DFT results

With LDA, we obtain for IrIn6 (P4/mmm) (at 4 GPa) a volume of 22 Å³/atom.
Calculations on CaScNi2Ga2 (P-3m1) with N12 yield a volume of 17 Å³/atom.
With optB88-vdW, we obtain for Cu2ZnCl4 (I-42m) a volume of 22 Å³/atom.
With r2SCAN, we obtain for TaTiSi (I4/mmm) a volume of 16 Å³/atom.